DFT results

PbO (100) (Pbcm) deposited on Si (110) (Fd-3m) | r2SCAN+rVV10 with HSE06 band edges | valence band offset of PbO with respect to Si -0.932 eV | conduction band offset of PbO with respect to Si 0.851 eV
SiO2 (10-10) (P3221) deposited on SnO2 (100) (P42/mnm) | r2SCAN+rVV10 with HSE06 band edges | valence band offset of SiO2 with respect to SnO2 -0.368 eV | conduction band offset of SiO2 with respect to SnO2 4.64 eV
OsAl2 (001) (I4/mmm) deposited on CuGaS2 (110) (I-42d) | r2SCAN+rVV10 with HSE06 band edges | valence band offset of OsAl2 with respect to CuGaS2 0.323 eV | conduction band offset of OsAl2 with respect to CuGaS2 -0.827 eV
Sc2O3 (110) (Ia-3) deposited on SiO2 (100) (I-42d) | r2SCAN+rVV10 with HSE06 band edges | valence band offset of Sc2O3 with respect to SiO2 0.787 eV | conduction band offset of Sc2O3 with respect to SiO2 -1.35 eV
CsO (011) (Immm) deposited on GeSe (100) (Pnma) | r2SCAN+rVV10 with HSE06 band edges | valence band offset of CsO with respect to GeSe 0.412 eV | conduction band offset of CsO with respect to GeSe 2.31 eV
Fm-3m CaF2(110) on Fd-3m MgSc2S4(110) | r2SCAN+rVV10 with HSE06 band edges | valence band offset of CaF2 with respect to MgSc2S4 -4.12 eV | conduction band offset of CaF2 with respect to MgSc2S4 2.77 eV
LiRhO2 (0001) (R-3m) deposited on YCrO3 (110) (Pnma) | r2SCAN+rVV10 with HSE06 band edges | valence band offset of LiRhO2 with respect to YCrO3 1.06 eV | conduction band offset of LiRhO2 with respect to YCrO3 0.0112 eV
Li3Sb (110) (Fm-3m) deposited on BaSnO3 (110) (Pm-3m), lattice match 2 | r2SCAN+rVV10 with HSE06 band edges | valence band offset of Li3Sb with respect to BaSnO3 3.35 eV | conduction band offset of Li3Sb with respect to BaSnO3 1.79 eV